Calculated properties

Crystal & Symmetry & Method & Shear modulus [GPa] & Young modulus [GPa] \\
\hline
antiperovskite CCo3Mg & - & DFT-PBEsol & 127 & 318 \\
tetragonal CFeLu & P4_2/mmc, No. 131 & DFT (r2SCAN) & 68 & 172 \\
orthorhombic CuFeGe & Pbcm, No. 57 & DFT (r2SCAN) & 38 & 103 \\
rhombohedral BaIr2Ni2O12Rb3 & R3m, No. 160 & DFT (r2SCAN) & 38 & 100 \\
rhombohedral AgNbO6SrTi & R3, No. 146 & DFT (r2SCAN) & 46.2 & 125 \\
monoclinic Cu2La2O10Tc3 & P2_1/c, No. 14 & r2SCAN+U & 43 & 118 \\
tetragonal TeZr & I4_1md, No. 109 & DFT (r2SCAN) & 56 & 142 \\
tetragonal Al2BaIr2 & I4/mmm, No. 139 & DFT (r2SCAN) & 37 & 99 \\
3R-AlCuO2 & - & r2SCAN+U & 83 & 217 \\
TiW2O6 & P42/mnm & r2SCAN+U+rVV10 & 77 & 210 \\
monoclinic Bi2CsO6V & P2_1/m, No. 11 & r2SCAN+rVV10 & 12 & 32 \\
monoclinic AuF5Fe & C2/c, No. 15 & r2SCAN+rVV10 & 18 & 44 \\
Fe7AlN2 & Fm-3m & DFT (r2SCAN) & 63 & 171 \\
trigonal Co3Fe2Sb & P-3m1, No. 164 & DFT (r2SCAN) & 82 & 212 \\
orthorhombic Cr5F30HgSc5 & Amm2, No. 38 & r2SCAN+U & 42 & 110 \\
rhombohedral Co3Mn6Sn7 & R-3m, No. 166 & DFT (r2SCAN) & 55 & 129 \\
orthorhombic Ba5Ir2O10 & C222_1, No. 20 & DFT (r2SCAN) & 32 & 82 \\
tetragonal FeSiY & P4/nmm, No. 129 & DFT (r2SCAN) & 59 & 146 \\
LaW4O12 & Im-3m & DFT (r2SCAN) & 129.4 & 330 \\
triclinic CaLa3Mn2NbO12Ti & P1, No. 1 & r2SCAN+U & 68 & 178 \\
triclinic ordered W0.5Mo0.5S4 & P-1, No. 2 & r2SCAN+D4 & 16 & 41 \\
triclinic Al3O6Ti & P1, No. 1 & r2SCAN+U & 126 & 321 \\
Ti3BO & Cmcm & DFT-PBEsol & 125 & 313 \\
monoclinic MnO3Si & C2/c, No. 15 & r2SCAN+U & 46 & 119 \\
FeCN3H6Se2 & P-1 & r2SCAN+rVV10 & 6 & 16 \\
tetragonal BeO8Se2Zn & P-4, No. 81 & DFT (r2SCAN) & 16 & 39 \\
tetragonal LiO2V & I4_1/amd, No. 141 & r2SCAN+U & 85 & 210 \\
hexagonal CCr2Mg & P6_3/mmc, No. 194 & DFT (r2SCAN) & 56 & 140 \\
monoclinic Fe2O5Ti & C2/m, No. 12 & r2SCAN+U & 40 & 106 \\
monoclinic K3Mg2Mn4P9Zn6 & Cm, No. 8 & DFT (r2SCAN) & 33 & 82 \\
monoclinic As2AuHgNaSr & P2_1/m, No. 11 & r2SCAN+rVV10 & 26 & 64 \\
orthorhombic Mg4Ni2O8Tc & Pmmn, No. 59 & r2SCAN+U & 97 & 241 \\